First-principles data

Compound	Symmetry	System	Functional	Result
Li6AgZn(10-10) slab	R-3m, No. 166	5.2 Å thick	PBEsol	average nearest-neighbour interatomic distance 2.641 Å; slab thickness d between the centres of the outermost atoms 4.352 Å; smallest interatomic separation 2.448 Å
VS2	P-3m1, No. 164	atomically thin sheet, thickness of 2 layers	PBE+D3(BJ)	average nearest-neighbour interatomic distance 2.332 Å; height difference Δz between the highest and lowest atoms 8.604 Å; average interlayer distance d 5.644 Å
FeOCl-type TiNI	-	atomically thin sheet, thickness of 3 layers	PBE+D3(BJ)	average nearest-neighbour interatomic distance 2.271 Å; height difference Δz between the highest and lowest atoms 23.54 Å; average interlayer distance d 8.883 Å
Pb6S5Se(10-10) slab	P-3m1, No. 164	10.9 Å thick	PBEsol	average nearest-neighbour interatomic distance 2.756 Å; slab thickness d between the centres of the outermost atoms 9.483 Å; smallest interatomic separation 2.649 Å
α-LiSiNO(100) slab	-	10.5 Å thick	PBE	average nearest-neighbour interatomic distance 1.704 Å; slab thickness d between the centres of the outermost atoms 8.902 Å; smallest interatomic separation 1.586 Å
BNbO4	I41/amd	(110) surface, 4.4 Å film	LDA	average nearest-neighbour interatomic distance 1.566 Å; slab thickness d between the centres of the outermost atoms 3.940 Å; smallest interatomic separation 1.465 Å
fct CoPt(110) slab	-	3.8 Å thick	PBEsol	average nearest-neighbour interatomic distance 2.463 Å; slab thickness d between the centres of the outermost atoms 1.870 Å; smallest interatomic separation 2.428 Å
CuPt-ordered InAs0.5Sb0.5(11-20) slab	-	8.9 Å thick	PBEsol	average nearest-neighbour interatomic distance 2.675 Å; slab thickness d between the centres of the outermost atoms 7.667 Å; smallest interatomic separation 2.623 Å
wurtzite AlSb	P63mc	(11-20) surface, 8.8 Å film	PBE	average nearest-neighbour interatomic distance 2.669 Å; slab thickness d between the centres of the outermost atoms 7.093 Å; smallest interatomic separation 2.649 Å
WC-type NbN	P-6m2	(11-20) surface, 13.3 Å film	PBE	average nearest-neighbour interatomic distance 2.184 Å; slab thickness d between the centres of the outermost atoms 11.65 Å; smallest interatomic separation 2.058 Å
ordered Zr0.5Ti0.5Ge(11-20) slab	P-6m2, No. 187	5.9 Å thick	PBE	average nearest-neighbour interatomic distance 2.573 Å; slab thickness d between the centres of the outermost atoms 4.529 Å; smallest interatomic separation 2.492 Å
Hg4ZnSe5	R3m	(11-20) surface, 8.7 Å film	PBE	average nearest-neighbour interatomic distance 2.575 Å; slab thickness d between the centres of the outermost atoms 7.204 Å; smallest interatomic separation 2.430 Å
MoRe	R-3m	(10-10) surface, 6.4 Å film	PBE	average nearest-neighbour interatomic distance 2.607 Å; slab thickness d between the centres of the outermost atoms 5.327 Å; smallest interatomic separation 2.571 Å
BiSc3SeTe5	Cm, No. 8	atomically thin sheet, thickness of 2 layers	PBE+D3(BJ)	average nearest-neighbour interatomic distance 2.814 Å; height difference Δz between the highest and lowest atoms 17.56 Å; average interlayer distance d 9.995 Å
Nb3Br8	R-3m	sheet, 2 layers	PBE+D3(BJ)	average nearest-neighbour interatomic distance 2.621 Å; height difference Δz between the highest and lowest atoms 10.48 Å; average interlayer distance d 6.458 Å
HfO2(100) slab	C2/m, No. 12	12.6 Å thick	r²SCAN	average nearest-neighbour interatomic distance 1.971 Å; slab thickness d between the centres of the outermost atoms 12.21 Å; smallest interatomic separation 1.863 Å
HfMoO5(010) slab	Cm, No. 8	7.7 Å thick	r²SCAN	average nearest-neighbour interatomic distance 1.853 Å; slab thickness d between the centres of the outermost atoms 7.988 Å; smallest interatomic separation 1.681 Å
ordered W0.5Mo0.5(100) slab	Cmmm, No. 65	6.3 Å thick	PBE	average nearest-neighbour interatomic distance 2.612 Å; slab thickness d between the centres of the outermost atoms 4.436 Å; smallest interatomic separation 2.608 Å
Rh2O3	R-3c	(0001) surface, 9.4 Å film	PBE	average nearest-neighbour interatomic distance 1.991 Å; slab thickness d between the centres of the outermost atoms 8.058 Å; smallest interatomic separation 1.927 Å
NbMoPd2Si2	Pmn21	(100) surface, 5.6 Å film	PBE	average nearest-neighbour interatomic distance 2.450 Å; slab thickness d between the centres of the outermost atoms 4.054 Å; smallest interatomic separation 2.347 Å
InBiBr6	-	atomically thin sheet	PBEsol	average nearest-neighbour interatomic distance 2.711 Å; height difference Δz between the highest and lowest atoms 3.187 Å; cell length a 7.008 Å; mean interatomic distance between bismuth and its 6 nearest neighbouring atoms 2.865 Å; mean interatomic distance between indium and its 6 nearest neighbouring atoms 2.689 Å
ZrSSe	P3m1, No. 156	atomically thin sheet, 1-layer	r²SCAN+D3(BJ)	average nearest-neighbour interatomic distance 2.608 Å; height difference Δz between the highest and lowest atoms 3.004 Å; cell length a 3.735 Å
ZrSnTi2Se8	-	sheet	PBE	average nearest-neighbour interatomic distance 2.611 Å; height difference Δz between the highest and lowest atoms 3.179 Å; cell length a 7.383 Å; b 12.94 Å; mean interatomic distance between zirconium and its 6 nearest neighbouring atoms 2.692 Å; mean interatomic distance between tin and its 6 nearest neighbouring atoms 2.730 Å
theta-Al2Cu	I4/mcm	(100) surface, 12.0 Å film	PBEsol	average nearest-neighbour interatomic distance 2.490 Å; slab thickness d between the centres of the outermost atoms 10.55 Å; smallest interatomic separation 2.413 Å